Calculated properties

Crystal	Symmetry	Method	Softest zone-centre optic mode frequency (r²SCAN+U, negative when imaginary) [1/cm]	Highest zone-centre mode frequency from r²SCAN+U, neglecting LO–TO splitting [1/cm]	Lowest phonon frequency at cell-doubling wave vectors (r2SCAN+U, negative if imaginary) [1/cm]	Lowest phonon frequency ω_min in r2SCAN+U (negative if imaginary, otherwise set to 0) [1/cm]	Upper limit of the r²SCAN+U phonon spectrum [1/cm]	Average phonon frequency (r2SCAN+U) [1/cm]
orthorhombic Sr4FeO5	Pmmm	harmonic phonons (r2SCAN+U+rVV10, with PBEsol+U's Born charges)	36	687	21	0	760	243